DFT results

r²SCAN run on Mo₂Co₃Al (space group P4/mmm, #123) finished: density of states N(E) averaged over approximately EF ± 0.2 eV = 0.442 states/eV per atom, ΔE (vs. Cmmm phase) = -90.84 meV per atom
r²SCAN run on CoSnBr₆ (space group R3̄, #148) finished: bulk modulus = 28 GPa